First-principles data

TlGeSbBr6 (11-20) (space group P312, No. 149), 10.7 Å thin film by DFT (PBEsol) -> VBM depth below vacuum 6.10 eV
CaTa2NbO8 (space group Cm, No. 8) by DFT (PBEsol) -> electronic density of states near the Fermi level (within about 0.4 eV) 0.279 states/eV per atom, enthalpy of mixing ΔH_mix from the Cm end members CaNb3O8 and CaTa3O8 -6.743 meV/atom
21R-silicon carbide, Na-for-Si substitution (Na_{Si}) (site 6 of 7), doped with 3.57% sodium by DFT-LDA -> calculated maximum bandgap in the neighbourhood of the Fermi energy 0.787 eV, calculated HOMO-LUMO gap 0.405 eV; vs experiment: undoped SiC (21R, R3m): band gap = 2.86 eV (exciton energy gap, at 4.2 or 6 K)
Hf2Ni2Sn (space group P42/mnm), (100) surface, 7.0 Å film by DFT (r2SCAN) -> electronic density of states near the Fermi level (within about 0.4 eV) 0.674 states/eV per atom
Hf3S4SeTe (space group Cm), sheet, 2 layers by r2SCAN+D3(BJ)-ATM -> calculated direct gap E_g,dir 0.600 eV
Ba3CaRu2O9 (space group P-3m1, No. 164), Fe-for-Ru substitution (Fe_{Ru}), doped with 16.7% iron by HSEsol (remark: doubtful: the cell isn't fully relaxed) -> electronic density of states near the Fermi level (within about 0.4 eV) 0.000 states/eV per atom, total spin magnetic moment of the cell 0.000 μ_B, maximum site-projected spin moment 2.647 μ_B
Sr2SeI2 (space group C2/m) by r2SCAN+D3(BJ) -> unit cell dimension a 7.904 Å, cell parameter along the b axis 4.564 Å, lattice parameter c 10.77 Å, ρ 4.342 g/cm³, average nearest-neighbor distance 3.201 Å, average distance from Se to its 6 nearest neighbors 3.169 Å
Ho2SbO2 (space group I4/mmm, No. 139) by DFT (r2SCAN) -> electronic density of states near the Fermi level (within about 0.2 eV) 1.807 states/eV per atom, spin polarization near E_F -93.45 %, maximum site-projected spin moment 3.804 μ_B
VWCr2 (space group P4/mmm) by TASK -> electronic density of states near the Fermi level (within about 0.4 eV) 0.562 states/eV per atom
B4PAs2Sb (space group Pmm2, No. 25) by DFT (r2SCAN) -> unit cell dimension a 3.415 Å, cell parameter along the b axis 3.417 Å, lattice parameter c 9.717 Å
LaYAgCu (space group P4mm, No. 99), Fe-for-Cu substitution (Fe_{Cu}), 1 out of 8 by DFT (r2SCAN) -> unit cell dimension a 3.584 Å, lattice parameter c 7.409 Å, average distance from the impurity site to the 13 nearest atoms 3.228 Å, ΔV_atom/V_atom -0.780 %
ordered MnCo4Al1.5In1.5 (space group Pm, No. 6) by DFT (r2SCAN) -> electronic density of states near the Fermi level (within about 0.4 eV) 0.758 states/eV per atom, spin polarization near E_F -20.62 %, maximum site-projected spin moment 3.451 μ_B, enthalpy of mixing ΔH_mix from the R-3m end members MnCo4In3 and MnCo4Al3 49.94 meV/atom
Sr2SnSb2 (space group P4/mbm) by DFT (PBEsol) -> average volume per atom 31.4 Å^3/atom
Fe11Co5 (space group P4/mmm, No. 123) by DFT (r2SCAN) -> electronic density of states near the Fermi level (within about 0.4 eV) 0.370 states/eV per atom, spin polarization near E_F -28.02 %, maximum site-projected spin moment 2.916 μ_B
MgLa3AlS7 (space group P63, No. 173), As-for-S substitution (As_{S}) (site 3 of 3), 1 out of 14 by mBEEF -> total spin magnetic moment of the cell 0.999 μ_B, maximum site-projected spin moment 0.324 μ_B
MgCd2Zn4Te7 (space group R3m, No. 160), neutral O at an interstitial site (O_{i}), 42-atom simulation cell, with respect to the elemental phases by optB88-vdW (remark: doubtful: it includes the strain energy of another functional's geometry) -> formation energy -0.72 eV
RhGaSb (space group F-43m, No. 216), Al-for-Sb substitution (Al_{Sb}), 1 out of 8 by DFT (r2SCAN) -> electronic density of states near the Fermi level (within about 0.4 eV) 0.433 states/eV per atom
TiVCoAl (space group F-43m), (110) surface, 6.3 Å film by DFT-LDA -> total magnetic moment per atom 0.49 μ_B/atom
Mn5Cr3Co4Ge4 (space group P-43m, No. 215) by DFT-LDA (remark: doubtful: it includes the strain energy of another functional's geometry) -> ΔH_f -0.11 eV atom⁻¹
gallium(II) sulfide (space group R-3m, No. 166), Ni-for-Ga substitution (Ni_{Ga}), 1 out of 14 by r2SCAN+rVV10 -> unit cell dimension a 3.603 Å, lattice parameter c 22.85 Å, average distance from the impurity site to the 4 nearest atoms 2.231 Å, ΔV_atom/V_atom -0.934 %
Sn5Se7 (space group C2/m), Bi substituting for Sn (site 3 of 3), 6.67% Bi by DFT (r2SCAN) -> electronic density of states near the Fermi level (within about 0.4 eV) 0.287 states/eV per atom
Zr3NbCu2 (space group P4/mmm, No. 123) by PET-MAD-S 1.6 (machine-learned potential) -> shear modulus (VRH average) 27.09 GPa, Young's modulus (Voigt–Reuss–Hill average) 74.92 GPa, elastic modulus C11 129.6 GPa, elastic modulus C12 111.2 GPa, elastic modulus C13 94.39 GPa, elastic modulus C33 112.9 GPa
BaScZn2 (space group P4/mmm, No. 123) by r2SCAN-L -> electronic density of states near the Fermi level (within about 0.2 eV) 0.689 states/eV per atom, mean carrier speed at the Fermi energy 4.492 10⁵ m/s
Sr2MoAlO6 (space group Fm-3m, No. 225), Nb-for-Mo substitution (Nb_{Mo}), 1 out of 4 by PBEsol+DMFT -> maximum PM-phase persistent d-shell moment 0.737 μ_B, max. instantaneous d moment 1.662 μ_B
MnHgTe2 (11-20) (space group R-3m, No. 166), 3.8 Å thin film by DFT (r2SCAN) -> total magnetic moment per atom 1.25 μ_B/atom
L12 NbRu3, As-for-Nb substitution (As_{Nb}), 1 out of 8 by DFT (PBEsol) -> electronic density of states near the Fermi level (within about 0.4 eV) 1.078 states/eV per atom
Cs3KNa2P3H3 (space group R3, No. 146) by DFT (PBEsol) (remark: doubtful) -> average electronic part of the relative permittivity 4.822, zero-frequency electronic refractive index (directional average) 2.196
GaAlBAs3 (010) (space group Cm, No. 8), 7.5 Å thin film by r2SCAN+rVV10 -> VBM depth below vacuum 5.31 eV
HgZn2SeTe2 (space group Pm, No. 6), Cd-for-Zn substitution (Cd_{Zn}) (site 4 of 4), doped with 25% cadmium by hybrid DFT (HSE06) -> calculated maximum bandgap in the neighbourhood of the Fermi energy 0.892 eV, calculated HOMO-LUMO gap 0.892 eV
FeAlO4 (100) (space group I41md, No. 109), 9.3 Å thin film by DFT (PBEsol) (remark: not the ground state) -> maximum site-projected spin moment 2.118 μ_B
Cs3Au2I (space group P4/mmm, No. 123), Zn-for-Au substitution (Zn_{Au}), doped with 25% zinc by DFT-LDA (remark: doubtful) -> total spin magnetic moment of the cell 0.088 μ_B, maximum site-projected spin moment 0.021 μ_B
GaAl5N5As (space group Cm, No. 8) by PET-OMat-S (machine-learned potential) -> average volume per atom 12.5 Å^3/atom